transition-state theory on rev-vdW-DF2//r2SCAN+rVV10 run on bare (0001) face of ruthenium, reaction MeSO3H → CH3O3S* + H* (by C-H scission; MeSO3H = methanesulfonic acid), cell footprint 1.01 nm², gas pressure set to 10 Pa (remark: this method missed its lab check on sticking probabilities; a lower, reacted state exists; with estimated vibrations) finished: log10 of the rate constant of the reaction from the adsorbed state in s⁻¹ (250 °C) = 7.7
transition-state theory on r2SCAN+rVV10 run on non-crystalline HfO2 with an areal fluorine density of 6.7 atoms nm⁻², tricarbonyl(2,3-dimethylbutadiene)ruthenium adsorbed, simulation cell cross-section 1.19 nm² (remark: not checked against measurements; one patch of a glass that a learned potential made; the slab has a lower form) finished: Arrhenius activation energy of molecular desorption (250 °C) = 1.11 eV, log10 of the prefactor of molecular desorption in s⁻¹ (250 °C) = 18.9, log10 of the rate constant of molecular desorption in s⁻¹ (150 °C) = 5.7, log10 of the rate constant of molecular desorption in s⁻¹ (250 °C) = 8.3, log10 of the rate constant of molecular desorption in s⁻¹ (350 °C) = 9.9, log10 of the rate constant of molecular desorption in s⁻¹ (450 °C) = 11.1
transition-state theory on optB88-vdW//r2SCAN+rVV10 run on bare (110) face of tungsten, reaction MoCl5 → MoCl4* + Cl* at a full inhibitor layer of 1-octanethiol (bound by OctSH → C8H17S* + ½ H2; 6.1 per nm²), cell footprint 1.48 nm², gas pressure set to 10 Pa (remark: not checked against measurements; from a constrained structure, not a true saddle; the adsorbed precursor is ionized, so this holds only at about one per cell; the top may be a constrained point on the way into the layer; with estimated vibrations) finished: log10 of the rate constant of the reaction from the adsorbed state in s⁻¹ (400 °C) = -27.7
transition-state theory on r2SCAN+rVV10 run on bare Cu(111), reaction Co(CO)3(NO) → Co(CO)3* + NO* at a full inhibitor layer of butanethiol (bound by BuSH → C4H9S* + ½ H2; 6.1 per nm²), 1.48 nm² cell, gas at 10 Pa (remark: not checked against measurements; from a constrained structure, not a true saddle; the inhibitors move aside, over an unknown barrier; with estimated vibrations) finished: Arrhenius activation energy of the reaction from the adsorbed state (250 °C) = 3.02 eV, log10 of the prefactor of the reaction from the adsorbed state in s⁻¹ (250 °C) = 12.3, log10 of the rate constant of the reaction from the adsorbed state in s⁻¹ (250 °C) = -16.8, log10 of the reaction probability per collision (250 °C) = -31.6